Simulation summary

[r²SCAN+rVV10] methylated amorphous SiO2 with 2.8 Si-CH3/nm² and 1.4 OH/nm² (model of SiOCH), RuO4 adsorbed on a full inhibitor layer of methanesulfonic acid (bound by MeSO3H + OH* → CH3SO3* + H2O; 0.7 per nm²), 1.45 nm² cell (remark: one patch of a glass that a learned potential made; the slab may have a lower form): shortest ruthenium–oxygen distance, from the molecule to the surface = 3.47 Å, h(Ru) of the precursor above the uppermost heavy atom of the unperturbed layer = -2.1 Å, q_Bader of the adsorbed molecule = -0.04 e